Calculated properties

r2SCAN gives Ni7Sn3 (C2/m, no. 12) a formation energy of -0.08 eV per atom.
HSE06 gives monoclinic Cu2SiS3 (biaxially strained by +3% in the (001) plane, cell otherwise fixed) a mean electron effective mass of 0.26 electron masses.
PBEsol gives In2AlN3 (P3m1, no. 156) a volume of 13.8 Å³ per atom.
r2SCAN predicts that HfZr7C4P (R3m, no. 160) has a bulk modulus of 137 GPa.
HSE06 predicts that ordered In0.75Ga0.25P0.75As0.25 (Cm, no. 8) has a calculated band gap of 1.13 eV.
r2SCAN predicts that CaSc2FeO6 (R-3, no. 148) has a net magnetic moment of 0.20 μB per atom.
r2SCAN gives Sc3CoGa3Ge2 (P-62m, no. 189) (ε_[1-100] = +0.75%, uniaxial) a lattice constant a of 6.665 Å, a lattice constant c of 3.931 Å, a density of 6.048 g/cm³, a mean distance to the nearest neighbour of 2.572 Å, a shortest distance from Sc to its first shell of neighbours of 2.637 Å and a longest distance from Sc to its first shell of neighbours of 3.152 Å.
HSE06 predicts that Ba2MnP2O8 (C2/m, no. 12) (under biaxial strain of -1.6% in the (001) plane) has a lattice constant a of 12.01 Å, a lattice constant b of 5.207 Å, a lattice constant c of 6.954 Å, a density of 4.090 g/cm³, a mean distance to the nearest neighbour of 1.741 Å and a shortest distance from O to its first shell of neighbours of 1.521 Å.
PBEsol predicts that ordered InP0.25As0.25Sb0.5 (I-42m, no. 121) has a formation energy of -0.11 eV per atom.
PBEsol gives Ni9ZnSb2 (P4/mmm) a net magnetic moment of 0.03 μB per atom.
r2SCAN-L gives Nb2SnS6 (C2/m) (remark: doubtful: it includes the strain energy of another functional's geometry) a formation energy of -0.92 eV per atom.
MACE-MPA-0 (machine-learned potential) predicts that CuZn5O6 (P3m1, no. 156) has a formation energy of -1.39 eV per atom.